Ba3PbO4 (Amm2) | rev-vdW-DF2 (remark: doubtful: the cell and its end members may not have kept one structure) | formation energy referenced to the Pbcm phases of PbO and BaO: -35.04 meV/atom